When substitutional F on the O site in quartz (SiO₂) (P3₂21) (net spin 1 μB at charge 0 and 0 μB at charge -1, in a metastable form at charge 0) is calculated with r2SCAN (remark: one charge is never the lowest (negative U); it has rearranged away from the named sites; this method missed its lab check), the transition level above valence band (0/-1) is 3.84 eV and the transition level below conduction band (0/-1) is 2.76 eV.
When single F adatom on a freestanding 1T-PtS₂ monolayer is calculated with HSE06 (remark: such values missed their lab check), the transition level above valence band (+1/0) is 1.29 eV, the transition level below conduction band (+1/0) is 1.39 eV, the transition level relative to the vacuum level (+1/0) is -5.72 eV, the transition level above valence band (0/-1) is 2.01 eV, the transition level below conduction band (0/-1) is 0.68 eV and the transition level relative to the vacuum level (0/-1) is -5.01 eV.
When interstitial N in monoclinic HfO₂ (P2₁/c) (net spin 0 μB at charge +1 and 1 μB at charge 0, in a metastable form at charge +1) is calculated with r2SCAN (remark: this method missed its lab check), the transition level above valence band (+1/0) is 1.53 eV and the transition level below conduction band (+1/0) is 3.06 eV.
We ran r2SCAN on substitutional Pd in diamond cubic Si (in its lowest form at each charge) (remark: the spin is unsure) and found that its transition level above valence band (+1/0) is 0.21 eV, its pressure coefficient of the transition level's height above the valence band (+1/0) is -4 meV/GPa and its pressure coefficient of the transition level's depth below the conduction band (+1/0) is -13 meV/GPa. Experimentally, Si (Fd-3m) has a defect level above the valence band of 0.31 eV (single crystal, for Pd, donor, substitutional, DLTS).
When substitutional Mo in cubic diamond (C) is calculated with DD-RSH-CAM (remark: less sure for a partly filled d or f shell), the transition level above valence band (+1/0) is 0.86 eV and the transition level below conduction band (+1/0) is 4.70 eV.
When interstitial Ta in 4H-SiC (P63mc) (net spin 0 μB at charge +1 and 1 μB at charge 0) is calculated with HISS (remark: this method missed its lab check), the transition level above valence band (+1/0) is 2.76 eV and the transition level below conduction band (+1/0) is 0.93 eV.
We ran r2SCAN on substitutional Y on the Si site in beta-Si₃N₄ (P6₃/m) (net spin 2 μB at charge +1 and 1 μB at charge 0) (remark: it has rearranged away from the named sites; one charge would lose its carrier to a band; this method missed its lab check) and found that its transition level above valence band (+1/0) is -0.10 eV and its transition level below conduction band (+1/0) is 5.09 eV.
When substitutional Ta on the Al site in monoclinic ordered In₀.₁₂₅Al₀.₈₇₅N (Cm) (an ordered alloy, on the 4b site with 4 N neighbours at a mean 1.90 Å) is calculated with r2SCAN with HSE06 band edges (remark: spin-orbit coupling matters here, and is left out; less sure for a partly filled d or f shell; the host's gap may be too narrow), the transition level above valence band (+2/+1) is 3.22 eV, the transition level below conduction band (+2/+1) is 1.31 eV, the transition level above valence band (+1/0) is 3.93 eV and the transition level below conduction band (+1/0) is 0.60 eV.
When S-site N in free-standing 1T-SnS₂ single layer is calculated with HSE06 (remark: the same atoms are lower as another defect; such values missed their lab check), the transition level above valence band (+1/0) is 0.45 eV, the transition level below conduction band (+1/0) is 2.07 eV and the transition level relative to the vacuum level (+1/0) is -6.99 eV.
When substitutional Sb on the Hf site in tetragonal HfSiO₄ (I4₁/amd) (in its lowest form at each charge) is calculated with r2SCAN (remark: not checked against measurements), the transition level above valence band (+1/-1) is 2.48 eV, the pressure coefficient of the transition level's height above the valence band (+1/-1) is 48 meV/GPa and the pressure coefficient of the transition level's depth below the conduction band (+1/-1) is -23 meV/GPa.
When Cu on W's site in free-standing monolayer 2H-WS2 is calculated with dielectric-dependent range-separated hybrid r2SCAN (remark: such values missed their lab check), the transition level above valence band (+1/0) is 0.68 eV, the transition level below conduction band (+1/0) is 2.25 eV, the transition level relative to the vacuum level (+1/0) is -5.76 eV, the transition level above valence band (0/-1) is 1.65 eV, the transition level below conduction band (0/-1) is 1.28 eV and the transition level relative to the vacuum level (0/-1) is -4.78 eV.
We ran HSE06 on Sb on Ga's site in alpha-Ga2O3 (R-3c) (remark: the host's gap may be too narrow) and found that its transition level above valence band (+2/0) is 3.89 eV and its transition level below conduction band (+2/0) is 0.75 eV.
When an Ru atom dissolved interstitially in amorphous Al₃O₃N (mean over cells' lowest sites) is calculated with DD-PBE0 on r2SCAN geometries (remark: not checked against measurements; a learned potential made the glass), the transition level above valence band (+4/+3) is 1.23 eV, the transition level above valence band (+3/+2) is 2.17 eV, the transition level above valence band (+2/+1) is 3.07 eV, the transition level above valence band (+1/0) is 3.94 eV and the transition level above valence band (0/-1) is 4.55 eV.
When interstitial Ta in cubic CaF₂ (Fm3̄m) is calculated with HSE06 (remark: a lower state may be missing; spin-orbit coupling matters here, and is left out; less sure for a partly filled d or f shell; the host's gap may be too narrow; this method missed its lab check), the transition level above valence band (+1/0) is 8.34 eV, the transition level below conduction band (+1/0) is 1.10 eV, the transition level above valence band (0/-1) is 8.59 eV and the transition level below conduction band (0/-1) is 0.86 eV.
We ran HSE06 on substitutional Si on the O site in bixbyite Y₂O₃ (remark: the host's gap may be too narrow) and found that its transition level above valence band (+4/+3) is 3.32 eV, its transition level below conduction band (+4/+3) is 2.33 eV, its transition level above valence band (0/-2) is 4.85 eV and its transition level below conduction band (0/-2) is 0.80 eV.
We ran HSE06 on O_i in a-In-Ga-Zn-O (In:Ga:Zn = 1:3:6) (at a site where it rests at charge 0 as a peroxide ion, with O bonded to Ga at 1.93 Å, Ga at 1.95 Å, and O bonded to Zn at 1.97 Å, Zn at 2.05 Å) (remark: a learned potential made the glass; not checked against measurements, and a related check on crystals missed; one site in one model) and found that its transition level above valence band (0/-2) is 1.66 eV.
When interstitial Ru in orthorhombic GeAsSe (Pnna) is calculated with DD-RSH-CAM (remark: a lower state may be missing; less sure for a partly filled d or f shell; this method missed its lab check), the transition level above valence band (-1/-2) is 2.14 eV and the transition level below conduction band (-1/-2) is 0.34 eV.
We ran dielectric-dependent range-separated hybrid r2SCAN on interstitial Ni inside the layer in free-standing monolayer GaSe (remark: the defect holds the carrier little better than the perfect sheet does; such values missed their lab check) and found that its transition level above valence band (-1/-2) is 3.80 eV, its transition level below conduction band (-1/-2) is -0.07 eV and its transition level relative to the vacuum level (-1/-2) is -2.99 eV.
We ran HSE06 on Se-site Br in free-standing 1T-ZrSe₂ single layer (remark: a shallow level, mostly set by the cell's size; depends on the cell's size; such values missed their lab check) and found that its transition level above valence band (+1/0) is 1.01 eV, its transition level below conduction band (+1/0) is 0.20 eV and its transition level relative to the vacuum level (+1/0) is -5.17 eV.
When Bi on Mo's site in 2H-MoS2 (P63/mmc) is calculated with G0W0@r2SCAN + r2SCAN+rVV10 relaxation energies (remark: spin-orbit coupling matters here, and is left out; not converged with the cell's size; not checked against measurements), the transition level above valence band (0/-1) is 0.53 eV.
We ran HSE06 on one S adatom on unsupported puckered single-layer SnS (remark: one charge is never the lowest in HSE06 (negative U); such values missed their lab check) and found that its transition level above valence band (0/-1) is 1.86 eV, its transition level below conduction band (0/-1) is 0.37 eV, its transition level relative to the vacuum level (0/-1) is -3.35 eV, its transition level above valence band (-1/-2) is 1.77 eV, its transition level below conduction band (-1/-2) is 0.46 eV and its transition level relative to the vacuum level (-1/-2) is -3.44 eV.
We ran rev-vdW-DF2 on Ag substitutional at the In site of freestanding single-layer InSe (remark: such values missed their lab check) and found that its transition level above valence band (0/-1) is 1.22 eV, its transition level below conduction band (0/-1) is 0.24 eV, its transition level relative to the vacuum level (0/-1) is -4.93 eV, its transition level above valence band (-1/-2) is 1.88 eV, its transition level below conduction band (-1/-2) is -0.42 eV and its transition level relative to the vacuum level (-1/-2) is -4.28 eV.
We ran HISS on interstitial N in monoclinic InGaZnO₄ (P2/m) (with its cations ordered, net spin 1 μB at charge +2 and 2 μB at charge +1, in a metastable form at charge +2) (remark: one charge is never the lowest (negative U); this method missed its lab check) and found that its transition level above valence band (+2/+1) is 1.09 eV and its transition level below conduction band (+2/+1) is 2.95 eV.
When Se at the Sn site of monolayer SnSe in its puckered, phosphorene-type phase (free-standing) is calculated with HSE06 (remark: one charge is never the lowest in HSE06 (negative U); such values missed their lab check), the transition level above valence band (+2/+1) is 0.06 eV, the transition level below conduction band (+2/+1) is 1.54 eV and the transition level relative to the vacuum level (+2/+1) is -4.71 eV.